DFT results

crystal & case & method & remark & result \\
\hline
amorphous InGaZnO4 (cooled at 3 K/ps) & O atom (of a hydroxyl; neighbours In at 2.12 Å (which has 6 O), In at 2.14 Å (6 O); H at 0.980 Å; 0.98 Å from the defect) at interstitial H (charge +1; as a hydroxyl; nearest metals Ga at 2.5 Å, Ga at 2.5 Å, In at 2.7 Å, In at 2.7 Å and In at 3.0 Å) & r²SCAN ΔSCF & a learned potential made the glass; without the cell's charged background, about 0.2 eV higher per unit of positive charge & O 1s core-level shift (CLS) from the mean O binding energy in the pristine film 1.29 eV \\
cyclo[CH2CH2CH2CHCH] adsorbed on Ru(0001) & - & detailed balance with unit sticking on r²SCAN+rVV10//rev-vdW-DF2 & the same calculation in rev-vdW-DF2 missed its lab check on binding energies & log10 of the desorption rate constant in s⁻¹ at 200 °C -2.0; log10 of the desorption rate constant in s⁻¹ at 300 °C 1.4; log10 of the desorption rate constant in s⁻¹ at 400 °C 3.8 \\
OH-terminated amorphous SiO$_{2}$ (4.1 OH nm⁻²) & reaction [C4H7O2]* + Hf(NMe2)4 → NMe2* + [C4H7O2]Hf(NMe2)3 (Hf(NMe2)4 = tetrakis(dimethylamido)hafnium) at a full inhibitor layer of butanoic acid (bound by nPrCOOH + OH* → C4H7O2* + H2O; 3.4 per nm²), surface cell area 1.45 nm² & r²SCAN+rVV10 & not checked against measurements; one patch of a glass that a learned potential made; the slab has a lower form & adsorbed-product state energy with respect to the isolated reactants -1.78 eV \\
OH-terminated amorphous HfO$_{2}$ (6.7 OH nm⁻²) & reaction O-[C3H9Si]* + HfCp2Me2 → O-Hf(C5H5)2Me* + [C3H9Si]Me (HfCp2Me2 = bis(cyclopentadienyl)dimethylhafnium) at a full inhibitor layer of (dimethylamino)trimethylsilane (bound by SiMe3(NMe2) + H* → SiC3H9* + C2H7N; 2.5 per nm²), less one molecule per cell,, supercell area 1.19 nm², p$_{gas}$ = 10 Pa & transition-state theory on rev-vdW-DF2//r²SCAN+rVV10 & not checked against measurements; a higher saddle may lie on the way; an unconfirmed saddle; one patch of a glass that a learned potential made; with estimated vibrations & log₁₀ of the net reaction rate per surface site (s⁻¹) at 150 °C, side reactions ignored -32.6; log₁₀ of the net reaction rate per surface site (s⁻¹) at 250 °C, side reactions ignored -26.9; log₁₀ of the net reaction rate per surface site (s⁻¹) at 350 °C, side reactions ignored -23.0 \\